First-principles data

compound & system & functional & remark & ionisation energy from the bulk band edge (mean of both faces) [eV] \\
\hline
substrate-free ZrO$_2$ film 12 cation layers thick, cut parallel to the (001) plane of the monoclinic P21/c crystal & bare & one-shot HSE06 on r2SCAN+rVV10 orbitals and geometries & this method missed its lab check; the k-mesh can miss a band edge & 8.30 \\